{"compound": "cubic Pb2ZnWO6", "space_group": "Fm-3m", "system": "in the unit cell of Ba2ZnWO6", "method": "DFT-PBEsol", "remark": "doubtful", "harmonic average of the effective mass of holes over crystal directions [m₀]": 1.736}